Computed values

Crystal  Case  Method  Remark  C_Q (e²qQ/h) of ¹⁷O [MHz]  Electric-field-gradient (EFG) asymmetry η
non-crystalline InGaZnO4 formed by cooling at 3 kelvin per picosecond  O atom (bonded to 1 In, 1 Ga and 1 Zn; 3.84 Å from the defect) at interstitial H (charge -1; as a hydroxyl; nearest metals Ga at 2.4 Å, Zn at 2.5 Å, Zn at 2.6 Å, In at 2.7 Å and In at 2.8 Å)  r2SCAN  such values missed their lab check; a learned potential made the glass; metals trap two of the electrons, and in HSE06 such forms are almost never as stable as charge +1; includes a lasting rearrangement of the glass  5.78  0.41